Calculated properties

| formula | space group | case | theory | remark | only stable charge [e] |
|---|---|---|---|---|---|
| tetragonal PbTiO₃ | - | Ca dopant on a Pb site | HSE06 | - | 0.00 |
| rhombohedral Bi2Te3 | R-3m | Rh on Bi's site | r²SCAN+rVV10 with HSE06 band edges | this method missed its lab check | 0.00 |
| GaAlSb2 | P-4m2 | interstitial Ar, an ordered alloy | HSE06 | a lower state may be missing; this method missed its lab check | 0.00 |
| cubic Ga₃AlP₄ | P4̄3m | La dopant on a Ga site, alloy with ordered site occupancies | HSE06 | - | 0.00 |
| tetragonal Al₂SbAs | P4̄m2 | Y dopant on an Al site, alloy with ordered site occupancies | DD-RSH-CAM | - | 0.00 |
| ferroelectric LiNbO3 | R3c | Ca on Li's site | r²SCAN with HSE06 band edges | a further charge may be stable; this method missed its lab check | 1 |
| sphalerite ZnTe | - | Se dopant on a Te site | r²SCAN+rVV10 with HSE06 band edges | - | 0.00 |
| greenockite (CdS) | - | Mn dopant on a Cd site | HSE06 | this method missed its lab check | 0.00 |
| zinc-blende ZnS | - | Mg dopant on a Zn site | r²SCAN with HSE06 band edges | - | 0.00 |
| orthorhombic Si₂CN₄ | Aea2 | K interstitial defect | HSE06 | a lower state may be missing; the carriers may be the host's own; a further charge may be stable; this method missed its lab check | 1 |